[DFT-PBEsol] monoclinic Pb₃S₂Se(0 1 0) surface in P2₁/m, no. 11, 6.0 Å film: E_vac − E_VBM = 4.39 eV